{"formula": "monoclinic N5S5Cl", "sg": "C2/c", "case": "P dopant on a N site (P_N) (site 1 of 3), 1-in-20 replacement", "xc": "SevenNet-l3i5+D3(BJ) (machine-learned potential)", "substitution energy [eV]": -0.2}
{"formula": "orthorhombic RbBaBr3 (100) surface", "sg": "Pmmn", "case": "7.3 Å thick film", "xc": "DFT (LDA)", "electron affinity χ [eV]": 2.0}
{"formula": "tetragonal CoCu3Al", "sg": "I4mm", "xc": "SevenNet-0 (machine-learned potential)", "remark": "doubtful: it relaxed to a cell whose proportions differ from the given one's by over 8%", "elastic constant C44 [GPa]": 62.30, "νH": 0.368, "longitudinal sound speed in the polycrystalline material [km s⁻¹]": 5.198, "transverse wave speed cT in a polycrystalline solid [km s⁻¹]": 2.376, "Debye temperature ΘD from the average sound velocity [K]": 347.2}
{"formula": "monoclinic AgAlTe2", "sg": "P2_1/c", "xc": "DFT-PBEsol", "computed energy band gap [eV]": 0.9, "experiment": "AgAlTe2 (chalcopyrite, I-42d): band gap = 2.27 eV (direct)"}
{"formula": "orthorhombic Cd3HgS3Se", "sg": "Amm2", "case": "neutral Hg on the Se site (Hg_Se), 32-atom supercell", "xc": "MS0", "remark": "doubtful: the moment doesn't fit the electron count, so bands are partly filled on this k-mesh", "net spin magnetisation per cell [μ_B]": 1.556, "maximum local spin moment [μ_B]": 0.152}
{"formula": "hexagonal MnCuGa", "sg": "P-6m2", "xc": "PET-OMat-S (machine-learned potential)", "ΔHf [eV per atom]": -0.1}
{"formula": "GdCu", "case": "(110) film, approximately 12 Å thick, with In on the outermost Cu sites", "xc": "DFT-r2SCAN", "mean density of states in a window of roughly ±0.2 eV centred on EF [states/eV per atom]": 0.656, "spin polarization around the Fermi energy [%]": 27.05, "maximum local spin moment [μ_B]": 7.366}
{"formula": "rhombohedral Mn3Fe4", "sg": "R3", "case": "Al dopant on a Fe site (Al_Fe) (site 2 of 2), 1-in-20 replacement", "xc": "DFT-HSE06", "remark": "doubtful: this method may have relaxed the cell to another structure than the given one", "substitution energy [eV]": -0.5}
{"formula": "tetragonal PtPd4Cu4 (001) surface", "sg": "I4/mmm", "case": "7.4 Å thick film", "xc": "DFT-PBEsol", "specific surface energy [J/m2]": 1.9}
{"formula": "tetragonal WPd8 (110) surface", "sg": "I4/mmm", "case": "5.8 Å thick film", "xc": "DFT-PBEsol", "mean density of states in a window of roughly ±0.2 eV centred on EF [states/eV per atom]": 0.766}
{"formula": "Ag6InSn", "sg": "P-6m2", "case": "Ga substituting for Sn, 1 in 6", "xc": "DFT-HSE06", "mean density of states in a window of roughly ±0.4 eV centred on EF [states/eV per atom]": 0.252}
{"formula": "tetragonal Fe8Zn (100) surface", "sg": "I4/mmm", "case": "8.4 Å thick film", "xc": "PBEsol+DMFT", "long-time d-shell moment in the paramagnet (maximum over sites) [μ_B]": 2.674, "largest instantaneous d-shell moment m_inst [μ_B]": 2.850}